compound & symmetry & system & experiment & theory & theoretical lowest direct bandgap [eV] \\
\hline
Sc$_{3}$In$_{3}$WO$_{12}$ & R3 & - & - & GW (G₀W₀@r2SCAN) & 4.818 \\
alpha-quartz GeO2 & P3121 & -0.75% uniaxial strain along [1-100] & unstrained GeO2 (hexagonal, quartz type, P3121): band gap = 6.6 eV & ωB97X & 10.64 \\